PbMnF6 [R-3, no. 148] was studied in DFT-HSE06, where its maximum local moment m_max equals 2.53 Bohr magnetons, its saturation magnetization equals 0.00 T and its energy of the lowest non-ferromagnetic order relative to the ferromagnetic state equals -1 meV per magnetic atom.